## Ge6NbTi2, (001)-oriented slab, about 14 Å thick ({0001} on the underlying hexagonal axes), with Mo for the outermost Ti
optB88-vdW results
density of states within about 0.2 eV of the Fermi level: 0.657 states/eV per atom

## (110)-oriented InTa3 surface in #123, 12.1 Å film
BLYP results
density of states within about 0.2 eV of the Fermi level: 0.772 states/eV per atom

## (110)-oriented Fe4Ge surface in #87, 4.4 Å film
HSE12s results
density of states within about 0.2 eV of the Fermi level: 0.363 states/eV per atom
spin polarisation near the Fermi level: -27.56 %
largest spin moment on one atom: 3.370 μB

## CRhTi2 in #166
DFT (PBEsol) results
density of states within about 0.2 eV of the Fermi level: 0.640 states/eV per atom
mean Fermi velocity: 3.257 10⁵ m/s
shear modulus (Hill average): 96.63 GPa
Young's modulus (Hill average): 251.5 GPa
elastic constant C11: 381.2 GPa
elastic constant C12: 97.66 GPa

## CuNi2W in #123
MS0 results
density of states within about 0.2 eV of the Fermi level: 0.540 states/eV per atom
mean Fermi velocity: 4.477 10⁵ m/s

## CoAl in P213, (001) surface, 6.8 Å film
DFT (PBEsol) results
density of states within about 0.2 eV of the Fermi level: 0.927 states/eV per atom
spin polarisation near the Fermi level: -60.52 %
largest spin moment on one atom: 0.969 μB

## MoP4Ta2W in #187
HISS results
density of states within about 0.2 eV of the Fermi level: 0.373 states/eV per atom

## (100)-oriented CoSi2Ta2 surface in #12, 4.2 Å film
HSE06 hybrid DFT results
density of states within about 0.2 eV of the Fermi level: 0.593 states/eV per atom

## Pt3CuAl2 in P4/mmm, (110) surface, 4.0 Å film
TASK results
remark: doubtful
density of states within about 0.2 eV of the Fermi level: 0.274 states/eV per atom

## (101)-oriented Ag4PdZn5 surface in #123, 12.1 Å film
mBEEF results
density of states within about 0.2 eV of the Fermi level: 0.285 states/eV per atom

## MgRhY in #189
r²SCAN+SOC results
density of states within about 0.2 eV of the Fermi level: 0.524 states/eV per atom

## (10-10)-oriented HfP2Sc surface in #166, 6.4 Å film
r²SCAN+SOC results
density of states within about 0.2 eV of the Fermi level: 0.628 states/eV per atom

## AgInPtSc in #216
r2SCAN meta-GGA results
density of states within about 0.2 eV of the Fermi level: 0.490 states/eV per atom
mean Fermi velocity: 6.001 10⁵ m/s

## (10-10)-oriented Al3RhSn2Y3 surface in #189, 6.2 Å film
vdW-DF3-opt2 results
density of states within about 0.2 eV of the Fermi level: 0.769 states/eV per atom

## Ta3W2Mo2 in P-1, (100) surface, 8.1 Å film
r2SCAN meta-GGA results
density of states within about 0.2 eV of the Fermi level: 0.760 states/eV per atom

## (110)-oriented CHf2N2Nb surface in #107, 11.2 Å film
DFT (PBEsol) results
density of states within about 0.2 eV of the Fermi level: 0.323 states/eV per atom

## (100)-oriented BCU surface in #63, 3.6 Å film
HSE06 hybrid DFT results
density of states within about 0.2 eV of the Fermi level: 0.366 states/eV per atom

## GeLaRh, (11-20)-oriented slab, about 8 Å thick (on the ordered crystal's own axes)
DFT-LDA results
density of states within about 0.2 eV of the Fermi level: 0.728 states/eV per atom

## Ca3InMg in #63
DFT (PBEsol) results
density of states within about 0.2 eV of the Fermi level: 0.572 states/eV per atom
shear modulus (Hill average): 18.35 GPa
Young's modulus (Hill average): 45.14 GPa
Poisson's ratio (Hill average): 0.230
longitudinal speed of sound in a polycrystal: 4.317 km/s
transverse speed of sound in a polycrystal: 2.556 km/s

## Sr2Cu2Zn in Immm, (100) surface, 4.2 Å film
DFT (PBEsol) results
remark: doubtful
density of states within about 0.2 eV of the Fermi level: 0.537 states/eV per atom

## (110)-oriented Hf5NiRu4 surface in #123, 4.5 Å film
r²SCAN+rVV10 results
remark: doubtful
density of states within about 0.2 eV of the Fermi level: 0.553 states/eV per atom

## AuBi2F12 in #2, two-dimensional structure, 2 layers
r²SCAN+D3(BJ) results
remark: doubtful: the cells may differ in a second way, such as a distortion that only some of them made, so their differences needn't come from the stated change
density of states within about 0.2 eV of the Fermi level: 0.225 states/eV per atom

## CoNi2Sn4 in C2/m, (001) surface, 5.0 Å film
HSE06 hybrid DFT results
remark: doubtful
density of states within about 0.2 eV of the Fermi level: 0.440 states/eV per atom

## Fe5Ga in C2/m
DFT (PBEsol) results
density of states within about 0.2 eV of the Fermi level: 0.678 states/eV per atom
spin polarisation near the Fermi level: 5.78 %
largest spin moment on one atom: 2.284 μB

## Y5RhPd4 in P4/mmm, (101) surface, 6.8 Å film
HSE06 hybrid DFT results
density of states within about 0.2 eV of the Fermi level: 0.467 states/eV per atom

## MgSc4Ag5 in P4/mmm
vdW-DF3-opt2 results
density of states within about 0.2 eV of the Fermi level: 0.798 states/eV per atom

## CaIn2Ir4Sn4, (001)-oriented slab, about 14 Å thick (on the ordered crystal's own axes)
r2SCAN meta-GGA results
density of states within about 0.2 eV of the Fermi level: 0.426 states/eV per atom

## CoPt2 in #189
r2SCAN meta-GGA results
density of states within about 0.2 eV of the Fermi level: 0.747 states/eV per atom
spin polarisation near the Fermi level: -67.43 %
largest spin moment on one atom: 2.312 μB

## W2B in I4/mcm, (101) surface, 7.2 Å film
r2SCAN meta-GGA results
density of states within about 0.2 eV of the Fermi level: 0.510 states/eV per atom

## Li2CdTl in F-43m, (110) surface, 7.1 Å film
DFT (PBEsol) results
density of states within about 0.2 eV of the Fermi level: 0.394 states/eV per atom

## As2In5N3 in #166
DFT (PBEsol) results
density of states within about 0.2 eV of the Fermi level: 0.257 states/eV per atom
shear modulus (Hill average): 37.56 GPa
Young's modulus (Hill average): 101.1 GPa
elastic constant C11: 157.0 GPa
elastic constant C12: 96.62 GPa
elastic constant C13: 83.48 GPa

## tetragonal FeO6ReSr2
BLYP results
remark: doubtful
density of states within about 0.2 eV of the Fermi level: 0.247 states/eV per atom
spin polarisation near the Fermi level: -96.75 %
largest spin moment on one atom: 3.569 μB